| Formula | Space group | Case | Functional | Remark | Result |
|---|---|---|---|---|---|
| SnBr2 | Pnma | Br migration by the interstitial mechanism, charge: -1, path: the easiest | HSE06 on a learned potential's paths | - | diffusion barrier 0.09 eV |
| 3C-silicon carbide | - | diffusion of interstitial Ge, q=+4 | CCSD(T) embedded in RPA+ | this method missed its lab check | barrier to long-range migration in 3D 4.10 eV |
| bixbyite yttrium(III) oxide | - | diffusion of interstitial C, q=+4 | r²SCAN | this method missed its lab check | barrier to long-range migration in 3D 2.04 eV |
| wurtzite gallium(III) nitride | - | diffusion of interstitial Sb, q=-1 | HSE06 | In r2SCAN a form with the displaced host atom further from the guest, or the host further rearranged, lies up to 0.3 eV below the lowest compact form | migration energy for two-dimensional diffusion in the (0 0 1) plane 2.31 eV |
| zincblende gallium(III) arsenide | - | diffusion of interstitial Zr, q=+2, unpaired electrons: 2 | RPA+ on HSE06's orbitals | The search reached its limit of time before it had tried every likely hop, so a lower path is likelier than usual; If the spin changes on the way, to 0 unpaired electrons, the barrier in r2SCAN could be as low as 1.20 eV; If the spin changes on the way, to 0 unpaired electrons, the barrier in HSE06 could be as low as 1.32 eV | barrier to long-range migration in 3D 1.91 eV |
| zincblende gallium(III) phosphide | - | diffusion of interstitial Co, q=0, unpaired electrons: 1 | HSE06 | The search reached its limit of time before it had tried every likely hop, so a lower path is likelier than usual | E_mig for 3D diffusion 0.36 eV |
| monoclinic zirconium oxide | - | diffusion of interstitial F, q=-1 | RPA+ on HSE06's orbitals | The lowest form's or the saddle's largest moves, in the smaller cell and then in HSE06, add up to over 0.8 Å, so HSE06's value is less sure; this method missed its lab check | barrier height for (1 0 0) in-plane migration 1.50 eV |
| zincblende aluminum arsenide | - | diffusion of interstitial Ru, q=0, unpaired electrons: 2 | RPA+ on HSE06's orbitals | - | barrier to long-range migration in 3D 1.42 eV |
| scheelite-type strontium molybdate | I41/a | Sr vacancy diffusion, ion charge: 2, path: the easiest | r2SCAN on a learned potential's paths | - | diffusion barrier 1.86 eV |
| polar orthorhombic hafnium dioxide | - | diffusion of interstitial Au, q=+3 | RPA+ on HSE06's orbitals | In earlier runs, with structures that HSE06 relaxed itself, its barrier was 2.27 eV, so r2SCAN's may not suit this or the later methods; this method missed its lab check | Em along [0 0 1] 1.97 eV |
| zincblende zinc(II) selenide | - | diffusion of interstitial In, q=+1 | r²SCAN | this method missed its lab check | barrier to long-range migration in 3D 0.48 eV |
| zincblende indium(III) phosphide | - | diffusion of the La_In-V_In complex, q=-3 | HSE06 | The r2SCAN search in 216 sites also met a path whose top is at only about 1.9 eV | E_mig for 3D diffusion 2.17 eV |
| rutile stannic oxide | - | diffusion of the Ti_Sn-V_Sn complex, q=-4 | r²SCAN | this method missed its lab check | Em along [0 0 1] 3.20 eV |
| corundum aluminium oxide | - | diffusion of interstitial Zr, q=+4 | RPA+ on HSE06's orbitals | 2 of the search's elastic bands or relaxations gave no result, which could hide a lower path; r2SCAN's value in the smaller cell, where this and the later corrections are taken, differs from the larger cell's by 0.26 eV; this method missed its lab check | barrier to long-range migration in 3D 4.41 eV |
| Si3N4 | - | P migration by the interstitial mechanism, β-phase, charge -1 | CCSD(T) embedded in RPA+ | this method missed its lab check | Em along [0 0 1] 0.67 eV |
| rhombohedral yttrium oxyfluoride | - | diffusion of interstitial vanadium, q=+2, unpaired electrons: 3 | HSE06 | r2SCAN's barrier changed by +0.32 eV from the smaller supercell to the larger, so it may not be converged in the cell's size; In r2SCAN the search met a form with two or more host atoms on other elements' sites, 3.3 eV under the path's top | E_mig for 3D diffusion 3.79 eV |
| rocksalt potassium iodide | - | I vacancy diffusion, q=+1 | r²SCAN | - | single-hop diffusion barrier at the shortest hop distance of 5.02 Å 0.67 eV |
| rocksalt rubidium iodide | - | Rb vacancy diffusion, q=-1 | HSE06 | - | single-hop diffusion barrier at the shortest hop distance of 5.23 Å 0.56 eV |
| SiGe | - | Zr migration by the interstitial mechanism, ordered zinc-blende, charge +1, unpaired electrons: 3 | HSE06 | If the spin changes on the way, to 1 unpaired electrons, the barrier in r2SCAN could be as low as 1.99 eV; If the spin changes on the way, to 1 unpaired electrons, the barrier in HSE06 could be as low as 2.05 eV | barrier to long-range migration in 3D 2.49 eV |
| Nb3Te | Pm-3n | Nb vacancy diffusion, path: the easiest | r2SCAN on a learned potential's paths | - | diffusion barrier 1.89 eV |
| diamond-cubic carbon | - | diffusion of interstitial B, q=-1, unpaired electrons: 2 | r²SCAN | - | barrier to long-range migration in 3D 4.01 eV |
| zincblende boron nitride | - | diffusion of interstitial S, q=0 | HSE06 | - | E_mig for 3D diffusion 4.87 eV |
| Sc2O3 | Ia-3 | B migration by the vacancy mechanism, bixbyite, on Sc's site, paired with a vacancy of Sc, charge -3 | HSE06 | - | E_mig for 3D diffusion 2.79 eV; maximum saddle-point energy of jumps in which the solute moves 2.30 eV |
| ZrSiO4 | I41/amd | C migration by the vacancy mechanism, zircon-type, on O's site, paired with a vacancy of O, charge 0 | HSE06 | In r2SCAN a form with the empty site further from the guest, or the host further rearranged, lies up to 0.8 eV below the lowest compact form | Em along [1 0 0] 1.88 eV |
| ordered ferroelectric Hf0.5Zr0.5O2 | - | diffusion of interstitial Zn, q=0 | r²SCAN | this method missed its lab check | Em along [1 0 0] 1.67 eV |
| Y3Al5O12 | - | N migration by the vacancy mechanism, garnet, on O's site, paired with a vacancy of O, charge +1 | RPA+ on HSE06's orbitals | this method missed its lab check | barrier to long-range migration in 3D 1.55 eV |
| Zr11Os4 | Fm-3m | Zr migration by the vacancy mechanism, path: the easiest | r2SCAN on a learned potential's paths | - | diffusion barrier 1.09 eV |
| rutile germanium oxide | - | diffusion of interstitial W, q=+3, unpaired electrons: 1 | HSE06 | this method missed its lab check | Em along [0 0 1] 2.39 eV |
| BaDyCuTe3 | Cmcm | Cu vacancy diffusion, ion charge: 1, path: the easiest | r2SCAN+rVV10 on a learned potential's paths | - | diffusion barrier 1.37 eV |
| diamond-cubic silicon | - | diffusion of the C_Si-V_Si complex, q=0, unpaired electrons: 2 | RPA+ on r2SCAN's orbitals | If the spin changes on the way, to 0 unpaired electrons, the barrier in r2SCAN could be as low as 2.46 eV; If the spin changes on the way, to 0 unpaired electrons, the barrier in HSE06 could be as low as 2.37 eV; r2SCAN's gap at that k-point is only 0.47 eV in one structure, and the RPA is unsure at small gaps; The program warned of lost_moment; this method missed its lab check | barrier to long-range migration in 3D 2.47 eV |
| zincblende magnesium telluride | - | Mg vacancy diffusion, ion charge: 2, path: the easiest | HSE06 on a learned potential's paths | - | diffusion barrier 0.75 eV |
| Cu2CdSiSe2S2 | C2 | Cu vacancy diffusion, ion charge: 1, path: the easiest | HSE06 on a learned potential's paths | - | diffusion barrier 0.85 eV |